Computed values

With MACE-MPA-0+D3(BJ) (machine-learned potential), we obtain for ordered YIn0.5Ga0.5O3 (space group R3, #146) a lowest optical phonon at the zone centre (negative if imaginary) of 130.0 cm⁻¹.